Sr2Pb3GeSb3As (Cm) was studied in PBEsol, where its Hill-averaged shear modulus GH equals 22.43 GPa, its Young's modulus (Voigt–Reuss–Hill average) equals 56.28 GPa, its highest Gamma-point phonon wavenumber of the calculated cell equals 165.3 1/cm, its ΔH_mix relative to Sr2Ge4Sb3As (Cm) and Sr2Pb4Sb3As (Cm) equals 0.443 meV per atom, its Poisson's ratio (Voigt–Reuss–Hill average) equals 0.255 and its longitudinal wave speed cL in a polycrystal equals 3.113 km/s.

Within r²SCAN, ordered In0.25Ga0.75P0.5As0.5 (P-4m2, No. 115) is found to have a Hill-averaged shear modulus GH of 44.73 GPa, a Young's modulus (Voigt–Reuss–Hill average) of 111.9 GPa, an elastic tensor component C11 of 141.8 GPa, an elastic tensor component C12 of 26.21 GPa and an elastic tensor component C13 of 54.01 GPa.